DFT results

When Ta3Nb3Cd3Ag (Amm2, #38) is calculated with LDA (remark: doubtful: it includes the strain energy of another functional's geometry), the E_mix (ref. Ta6Cd3Ag and Nb6Cd3Ag, both Amm2) is -4.714 meV per atom.